compound; space group; system; theory; result
As2SeTe2; -; two-dimensional (2D) nanosheet, same cell size and shape as Sb2SeTe2; HSEsol; EA 5.20 eV
Ge2SnTiO6; P4/mmm; -; DFT (PBEsol); electron effective mass m* 0.28 m0